First-principles data

With PBEsol, we obtain for an Sn cluster (n = 4) deposited on α-cristobalite SiO2(101) with 4.9 Q³ (single) silanols per nm² (most favorable adsorption geometry found, cluster unreacted with the surface) (remark: the same calculation in r2SCAN+rVV10 missed its lab check; the program warned about an electronic state) an average energy per atom needed to remove all atoms of the cluster from the surface to vacuum as free atoms of 2.63 eV.
Calculations on ring-C6 adsorbed on Si-terminated NiSi2(111) (ring-C6: a ring of bare carbon atoms) with RPBE//rev-vdW-DF2 (remark: the same calculation in rev-vdW-DF2 missed its lab check; the surface itself rearranges) yield a formation energy (reference species: CH4(g), H2(g)) of 15.37 eV.
With r2SCAN+rVV10, we obtain for a free-standing (001) film of 3 cation layers cut from α-PbO2-type (Pbcn) TiO2 (indexed on a 4.5 × 5.5 × 4.9 Å cell, bare) (remark: not checked against measurements) a surface energy γ (mean of both faces) of 1.67 J/m^2 and an unsigned vacuum potential jump ΔV_vac between opposite faces of 0.00 eV.
With r2SCAN+rVV10//rev-vdW-DF2, we obtain for Nb4O5 (space group P4_2/nmc) (remark: open d shells are described poorly without a U; only collinear orders in a small cell were searched) a total magnetic moment per formula unit of 0.00 μB and a maximum atomic magnetic moment μ_max of 0.30 μB.
Calculations on wurtzite AlN with 4.17% Zn on the cation sublattice and 4.17% O on the anion sublattice (stress-free, Al46Zn2N46O2 SQS supercell, one configuration) with r2SCAN+rVV10 yield a volumetric mass density of 3.399 g/cc, an effective polar phonon frequency for E ⊥ c of 662 cm⁻¹ and an effective polar-mode frequency along the c-axis of 611 cm⁻¹.
Calculations on V_O with 2 added F near the a-Al2O3/a-InGaZnO4 interface (depth in a-InGaZnO4 = 0.2 Å, relative to interface 1) with HSE06 (remark: one site in one model; this method missed its lab check) yield an isotropic part of the 17O hyperfine tensor at the atom with the largest spin, charge state +1 of -53.2 MHz.
With r2SCAN+rVV10, we obtain for an adsorbed In monomer on graphene a closest C separation at the diffusion saddle point (lowest-barrier hop) of 2.59 Å, a height above the topmost atom of the clean surface at the saddle point of the lowest-barrier hop of 2.52 Å, a Bader charge at the saddle point for the most favorable hop of 0.61 e and a magnitude of the adatom's Hirshfeld spin moment at the transition state of the lowest-barrier hop of 0.16 μB.
Calculations on a Zn atom (neighbours O at 2.03, 2.08, 2.18 and 2.20 Å; H at 1.68 Å; nearest metal Zn at 2.94 Å; 1.68 Å from the defect) at interstitial H (charge -1; as H on metal; nearest metals Zn at 1.7 Å, In at 2.1 Å, Zn at 2.3 Å, Ga at 2.6 Å and In at 3.2 Å) in amorphous indium gallium zinc oxide with an atomic ratio of In:Ga:Zn = 1:1:2 with HSE06 on r2SCAN geometries (remark: such values missed their lab check; a learned potential made the glass; usually not the lowest form at this charge) yield a ⁶⁷Zn quadrupole coupling constant (C_Q) of 5.9 MHz and a η (EFG) of 0.41.
Calculations on the decomposition of surface-bound SiBr2N(CH3)2 to surface-bound N(CH3)2 and SiBr2 on silicon-terminated TaSi2(10-12) with harmonic transition-state theory on r2SCAN+rVV10//rev-vdW-DF2 (remark: the same calculation in rev-vdW-DF2 missed its lab check on barriers) yield a lg(k_fwd/s⁻¹) at 200 °C of 4.6, a lg(k_fwd/s⁻¹) at 300 °C of 6.1, a lg(k_fwd/s⁻¹) at 400 °C of 7.2 and a log10(k_rev/s⁻¹) at 300 °C, per site at unit coverages of 8.3.
Calculations on Al on Si's site at the 30° Shockley partial in Si (space group Fd-3m) (Burgers vector 1/6⟨112⟩, line along ⟨110⟩, glide plane (111), core structure: glide set, with its core atoms paired along the line, one defect per 15.4 Å of line) with HSE06 on r2SCAN geometries (remark: the same calculation in r2SCAN missed its lab check) yield a binding energy to the dislocation in charge state -1 (positive = attractive) of 0.35 eV.
With HISS, we obtain for a Si DB with three O nearest neighbours near the Si(001)/SiO2 interface (model #2) (2.6 Å into the amorphous SiO2 from interface 1, total charge 0, reaction: Si-H + NH3 → Si-NH2 + H2) (remark: one path at one site in one model; an end point may not be fully relaxed; more than one step, with one saddle converged; not checked against measurements) a forward energy barrier of 2.23 eV and a reverse energy barrier of 2.46 eV.
Calculations on one Fe atom on free-standing single-layer 1H-MoS2 with a lone substitutional Re on one Mo position with rev-vdW-DF2 on r2SCAN+rVV10 geometries (remark: the same calculation in r2SCAN+rVV10 missed its lab check) yield a binding energy at the global-minimum site with respect to the free atom, positive if bound of 2.90 eV, an energy at the penetration transition state, referenced to the free atom of -1.05 eV, an energy at the global minimum site vs. adatom on the pristine sheet of -0.61 eV and a transition-state energy of through-layer migration, adatom on the pristine layer as reference of 1.24 eV.
With RPBE//r2SCAN+rVV10, we obtain for the reaction Sn(CH3)3* + F* + CH4(g) → Sn(CH3)4* + HF(g) at a top Sn atom (originally bonded to 6 F) on SnF4 (001) surface (surface area of 1.65 nm² per cell) (remark: not checked against measurements; a state is an ion pair, not a neutral adsorbed molecule; a state may be metastable) a reaction energy of ligand uptake of 1.48 eV.
With r2SCAN, we obtain for polar o-Hf0.5Zr0.5O2 co-doped on the cation sublattice with Lu (3.12%) and Ta (3.12%) (zero external stress, one Hf15Zr15LuTaO64 SQS supercell, one domain, index 1 for the long axis and 3 for the polar axis, pointing along P relative to fluorite) (remark: not checked against measurements) a C11 of 361 GPa, a C22 of 399 GPa, a C33 of 390 GPa, a C23 of 129 GPa, a C13 of 104 GPa and a C12 of 138 GPa.
Calculations on an O atom (bonded to 2 In and 1 Zn at 1.92 to 2.06 Å) in amorphous indium gallium zinc oxide with an atomic ratio of In:Ga:Zn = 1:3:2 (melt-quench model no. 4, without defects) with HSE06 on r2SCAN geometries (remark: such values missed their lab check; a learned potential made the glass) yield a C_Q(¹⁷O) of 6.40 MHz.
With r2SCAN+rVV10, we obtain for wurtzite GaN co-doped with Mg (8.33% of cation sites) and Hf (8.33% of cation sites) ((0001) film, in-plane biaxial strain -2%, a single quasi-random Ga40Mg4Hf4N48 configuration) a volumetric mass density of 6.485 g/cc, an effective polar phonon frequency for E ⊥ c of 569 cm⁻¹ and an effective polar-mode frequency along the c-axis of 516 cm⁻¹.
With ωB97M-V//PBE0-D3(BJ), we obtain for the gas-phase reaction PH2(NHtBu) → PH2 + NHtBu (remark: not checked against measurements) a bond dissociation energy at 298 K (as an enthalpy) of 306.6 kJ/mol, a reaction Gibbs energy, ΔrG, at T = 298 K and p = 1 bar of 255 kJ/mol, a reaction Gibbs energy, ΔrG, at T = 500 K and p = 1 bar of 219 kJ/mol and a reaction Gibbs energy, ΔrG, at T = 700 K and p = 1 bar of 183 kJ/mol.
With CCSD(T)//ωB97X-D3(BJ), we obtain for the gas-phase ligand exchange RhCl(PF3)2 + AlH(CH3)2 → RhH(PF3)2 + Al(CH3)2Cl (remark: not checked against measurements) a H(products) − H(reactants) at 298 K of -72.5 kJ/mol.
With r2SCAN+rVV10, we obtain for a free-standing (011) film of 8 cation layers cut from monoclinic (P21/c) HfO2 (with 4 H2O taken up on each face per 37 Å² cell) (remark: not checked against measurements) a relative change in interlayer spacing from the bulk value for cation layers 1 and 2 (layer 1 at the surface, mean of the two faces) of 2.9 %, a relative change in interlayer spacing from the bulk value for cation layers 2 and 3 (layer 1 at the surface, mean of the two faces) of -0.9 %, a relative change in interlayer spacing from the bulk value for cation layers 3 and 4 (layer 1 at the surface, mean of the two faces) of 1.8 % and a relative change in interlayer spacing from the bulk value for cation layers 4 and 5 (layer 1 at the surface, mean of the two faces) of -0.3 %.
Calculations on an isolated Rh adatom on Rh(111) with in-surface W at a concentration of 1/4 ML with RPBE (remark: the same calculation in r2SCAN+rVV10 missed its lab check on metal adatoms; the program warned about an electronic state; the added element's arrangement is assumed) yield an adsorption energy referenced to the isolated gas-phase atom (negative if bound) of -4.666 eV.
Calculations on [Sn(NH2OH)(OH)4(H2O)] in aqueous solution (distorted octahedral, singlet, ligand bound by 1 amine N, protonated at O on N; ligand, in any protonation state: hydroxylamine) with B3LYP-D4/C-PCM with no outer waters yield a length of the O–H bond to the most positive H atom of 0.973 Å, a vibrational zero-point energy of 314.4 kJ/mol and a coordination number of Sn of 6.
With LDA on r2SCAN+rVV10 geometries, we obtain for a free-standing (011) film of 8 cation layers cut from polar orthorhombic (Pca21) Hf0.5Zr0.5O2 (polar axis c, Hf and Zr in alternate planes, with 4 H2O taken up on each face per 37 Å² cell) (remark: not checked against measurements; includes the effect of the field from its faces' net charge) a surface excess energy per unit area relative to the parent crystal and gaseous H2O at 0 K, averaged over both sides of -0.840 J/m^2 and a relative energy ΔE taking the bulk m-phase (P21/c) and isolated H2O at 0 K as zero of -202.5 meV per cation.
With transition-state theory on CCSD(T)//PBE0-D3(BJ), we obtain for the gas-phase reaction Ti(NMe2)3(NEt2) → TiH(NMe2)3 + EtN=CHMe (remark: not checked against measurements) a log10 k∞ (s⁻¹) at 200 °C of -7.3, a log10 k∞ (s⁻¹) at 300 °C of -3.8 and a log10 k∞ (s⁻¹) at 400 °C of -1.3.
Calculations on an isolated neutral Ca–Co atom pair (lowest state identified, spin-unrestricted SCF) with scalar-relativistic r2SCAN yield a ⟨S²⟩ value at R = 0.2 Å of 3.77, a ⟨S²⟩ value at R = 0.25 Å of 0.76, a ⟨S²⟩ value at R = 0.3 Å of 0.77, a ⟨S²⟩ value at R = 0.35 Å of 0.76, a ⟨S²⟩ value at R = 0.4 Å of 3.75 and a ⟨S²⟩ value at R = 0.45 Å of 3.75.
With LDA, we obtain for monoclinic (P21/c) Hf0.5Zr0.5O2 with Y on 6.25% of the cation sites and compensating vacancies on 1.56% of the O sites (clamped to the polar phase's (111) plane at +3% biaxial strain, in its own lowest orientation, one quasi-random Hf15Zr15Y2O63 cell) (remark: not checked against measurements) a theoretical band gap Eg (counting any defect levels) of 3.67 eV.
With ωB97M-V//r2SCAN+rVV10 with a CCSD(T) cluster correction, we obtain for the reaction SiCl3* + H* → SiCl2* + HCl(g) (elimination from an adsorbed fragment; the group's Cl leaves with the other site's H, and its Si atom bonds to that site) at the two atoms of one dimer (Ge-SiCl3 and Ge-H) on otherwise H-terminated Si(001)-(2×1) (A = 2.36 nm² per surface cell) (remark: not checked against measurements) a reaction energy ΔEr to the isolated products of 2.20 eV, a reaction energy to the adsorbed products, before desorption of 1.97 eV and a desorption energy of the gas-phase product of 0.23 eV.
Calculations on substitutional Mn on the Al site at the (111) intrinsic stacking fault in AlN (space group F-43m) (q = -1) with PBEsol on r2SCAN geometries (remark: not checked against measurements) yield a dopant segregation energy at the site closest to the fault plane, taken from the side of the polar fault with the lower dopant energy, negative values meaning segregation is favored of 0.509 eV and a dopant segregation energy at the most favorable site near the fault, taken from the side of the polar fault with the lower dopant energy, negative values meaning segregation is favored of 0.002 eV.
Calculations on the O–C complex (O(i)–C(Al)) in alpha-Al2O3 (space group R-3c) (charge -3, atom: C with 2 O at 1.25 to 1.28 Å and 1 Al at 1.86 Å, part of the defect) with r2SCAN ΔSCF (remark: such values missed their lab check; less sure, as charge may have moved towards the hole) yield a C 1s XPS chemical shift vs. C on the Al site (q = +1) of -6.20 eV and a final-state contribution to the C 1s core-level shift relative to C on the Al site in charge state +1 of 0.22 eV.
With LAK on r2SCAN geometries, we obtain for InGaZnO4 (R3m) containing 1.4×10²¹ cm⁻³ of Tl_Ga defects (11.1% of Ga sites) (crystal with separate Ga and Zn layers, neutral dopants in a periodic supercell, undoped r2SCAN lattice parameters, without SOC) (remark: not checked against measurements) a CB velocity ratio (doped/undoped, corrected for zone folding, at the EF expected for 1 e⁻ per dopant) of 0.93, a retained spectral weight (unfolded conduction band, at the level for 1 electron/dopant) of 73 %, a Tl character of the conduction band at the Fermi level corresponding to one electron per dopant of 19 % and a projected weight of the undoped conduction band on the atom to be replaced, at the level one electron per dopant would reach of 1.9 %.
Calculations on EtCpH adsorbed on Ru/Si-terminated CsCl-type RuSi(110) (EtCpH: 1-ethylcyclopentadiene) with detailed balance with unit sticking on rev-vdW-DF2 (remark: this method missed its lab check on binding energies) yield a log10(k_des/s⁻¹) at 200 °C of 4.0, a log10(k_des/s⁻¹) at 300 °C of 6.6 and a log10(k_des/s⁻¹) at 400 °C of 8.4.
With rev-vdW-DF2//r2SCAN+rVV10, we obtain for the etch step *PtF4 + *F → PtF5(g) (the Pt is an adatom, and takes F from the terrace) on Pt(111) bearing 8.4 terrace F per nm² (surface area of 1.07 nm² per cell) (remark: not checked against measurements; its electronic state is in doubt) a reaction energy to the adsorbed products, before desorption of 0.18 eV and an energy change to the adsorbed product in its lowest-energy binding mode found of 0.12 eV.
With a mean-field microkinetic model on r2SCAN+rVV10//rev-vdW-DF2 (worse than guessing on published processes), we obtain for thermal ALD of Ni2Si on Ni-terminated δ-Ni2Si(100) (axes b < a < c) from Ni(dmap)2, then SiH2Cl2 (doses: 10 Pa for 2 s then 100 Pa for 10 s, with 5 s purges, dmap: 1-dimethylamino-2-propoxide) (remark: this model missed its lab check; growth from the precursor alone may be false; the model has no sink for the precursor's carbon, so any that stays limits growth; some by-products' volatility is assumed; no growth of Ni2Si, with solid SiC favoured; that may be false, as this functional puts deposition too far uphill) a net growth per cycle (GPC) of Ni at 400 °C of 0.12 atoms/nm² and a net growth per cycle (GPC) of Si at 400 °C of 0.24 atoms/nm².